Simulation summary

compound; symmetry; system; method; remark; E − E_ZB [meV/atom]
wurtzite SeZn; -; -; optB88-vdW; -; 6.63
2H-SiC; P63mc; started as wurtzite; PBE+D3(BJ); doubtful: it includes the strain energy of another functional's geometry; 3.43
w-BN; -; -; GFN1-xTB (tight binding); -; 23.74
hexagonal CdTe; -; -; WC; doubtful: it includes the strain energy of another functional's geometry; 3.69
wurtzite ZnS; P63mc; started as wurtzite; r2SCAN meta-GGA; doubtful: it includes the strain energy of another functional's geometry; 2.33
wurtzite CdSe; P63mc; -; rSCAN; -; 0.14